Computed values

crystal & case & functional & maximum adsorption-induced Ni–C bond length change [Å] \\
\hline
NiCp2 adsorbed on α-quartz SiO2(0001) with 9.7 geminal silanols per nm² & coverage 0.70 per nm², intact & r²SCAN+rVV10 & 0.014 \\